DFT results

According to a photodiode's simulation (drift-diffusion, with HSE06's gap and carriers and r²SCAN's spectrum), FeGeSi30 [P1] has a PD bandwidth of 43.71 GHz, a bandwidth × quantum efficiency of 0.99 GHz, a saturation photocurrent per unit area of 17734.1 A/cm² and a QE (λ = 940 nm) of 2 %.

At the a photodiode's simulation (drift-diffusion, with HSE06's gap and AMSET on r²SCAN's bands) level, Ag6PbBr8 [Fm-3m] (wavelength: 266, thickness: 1200, diameter: 40, bias: 3, gap: HSE06, bands: semilocal) shows a PD bandwidth of 4.90 GHz, a QE (λ = 266 nm) of 100 %, a bandwidth × quantum efficiency of 4.90 GHz and a saturation photocurrent per unit area of 493.8 A/cm².

According to a photodiode's simulation (drift-diffusion from r²SCAN and HSE06, with an input set by hand), ZnBeO2 [P41212] (wavelength: 193, thickness: 1200, diameter: 40, bias: 3, gap: HSE06, bands: semilocal, electron mobility: 186) (remark: with an input set by hand) has a PD bandwidth of 20.42 GHz, a QE (λ = 193 nm) of 100 %, a bandwidth × quantum efficiency of 20.42 GHz and a saturation photocurrent per unit area of 2083.1 A/cm².

At the a photodiode's simulation (drift-diffusion, with HSE06's gap and AMSET on r²SCAN's bands) level, Ba3Bi2O6 [I4/mmm] shows a PD bandwidth of 6.74 GHz, a bandwidth × quantum efficiency of 6.37 GHz, a saturation photocurrent per unit area of 5230.6 A/cm² and a QE (λ = 580 nm) of 95 %.